First-principles data

| compound | system | method | remark | ⁷¹Ga quadrupolar coupling constant C_Q [MHz] |
|---|---|---|---|---|
| InGaZnO<sub>4</sub> with an amorphous structure | Ga atom (bonded to 4 O; 3.74 Å from the defect) at an O vacancy holding two H (charge 0; as two H on metals; the missing O was bonded to 3 In and 1 Zn; nearest metals In at 1.8 Å, Zn at 2.0 Å, In at 2.2 Å, In at 2.6 Å and Ga at 3.5 Å) | LAK on r²SCAN geometries | such values missed their lab check; a learned potential made the glass; includes a lasting rearrangement of the glass | -25.4 |